Simulation summary

| crystal | symmetry | theory | result |
|---|---|---|---|
| orthorhombic CdMg2SeS2(110) | Cmc2_1 | r²SCAN+rVV10 | surface energy 0.60 J/m2 |
| tetragonal ReLa2O5 | I4/m | evGW0 from r²SCAN | least direct gap by evGW0 2.64 eV |
| InAl2P3 | Imm2 | DFT-r2SCAN | electronic permittivity by r2SCAN 7.97 |
| orthorhombic Ga6Fe6Hf | Immm | DFT-r2SCAN | shear modulus 77 GPa; Young's modulus 195 GPa |